crystal  space group  system  functional  metastable (−/2−) thermodynamic transition level above the valence band edge [eV]  metastable (−/2−) thermodynamic transition level below the conduction band edge [eV]
baddeleyite-type HfO2  -  In–Al complex (In_{Hf}–Al_{Hf})  HSE  1.26  4.43
monoclinic ordered Hf0.5Zr0.5O2  Pc, #7  Sr–Si complex (Sr_{Hf}–Si_{Hf}), alloy with ordered site occupancy  HSE  1.34  4.25